First-principles data

formula & system & functional & remark & removal energy at the easiest site found, with any ligands taken from the surface [eV] \\
\hline
TiN(100) from a bare start, with 11.2 N per nm² substituted, each by 2 O & removal of one surface atom as Ti(g), 0.71 nm² cell & RPBE//r2SCAN+rVV10 & not checked against measurements; a rebuilt layer, which a real surface needn't reach; an upper bound & 7.22 \\
otherwise bare In$_{2}$O$_{3}$(111) slab in the bixbyite structure carrying 10.1 adsorbed HCl per nm² & removal of one surface atom as InCl3(g), 1.78 nm² cell & HSE06//r2SCAN+rVV10 & not checked against measurements; a rebuilt layer, which a real surface needn't reach; an upper bound & 0.64 \\
initially bare m-HfO$_{2}$($\bar{1}$11) after adsorption of 3.1 HF/nm² & removal of one surface atom as H2O(g), 1.31 nm² cell & r2SCAN+rVV10 & not checked against measurements; a rebuilt layer, which a real surface needn't reach; an upper bound & 1.64 \\
initially bare Ru(0001), after adsorbing 7.9 F per nm² & removal of one surface atom as RuF4(g), 0.76 nm² cell & RPBE//r2SCAN+rVV10 & not checked against measurements; an upper bound & 4.81 \\
Br adsorbed on clean NiAl(110), coverage 17.3 nm⁻² & removal of one surface atom as NiBr2(g), 0.92 nm² cell & RPBE//r2SCAN+rVV10 & not checked against measurements; a rebuilt layer, which a real surface needn't reach; an upper bound & 0.47 \\
initially unpassivated copper (110) surface with bromine adsorbed to an areal density of 8.4 atoms/nm² & removal of one surface atom as Cu(g), 0.72 nm² cell & rev-vdW-DF2//r2SCAN+rVV10 & not checked against measurements; an upper bound & 3.65 \\
initially bare amorphous InGaZnO4, after adsorbing 12.0 HCl per nm² & removal of one surface atom as InCl3(g), 1.16 nm² cell & r2SCAN+rVV10 & not checked against measurements; a rebuilt layer, which a real surface needn't reach; an upper bound; one patch of a glass that a learned potential made & 2.22 \\
initially bare Si0.5Ge0.5(100), with buckled dimers (p(2×2)), after adsorbing 4.9 F per nm² & removal of one surface atom as GeF4(g), 1.23 nm² cell & HSE06//r2SCAN+rVV10 & not checked against measurements; a rebuilt layer, which a real surface needn't reach; an upper bound; one random arrangement of the alloy & 7.81 \\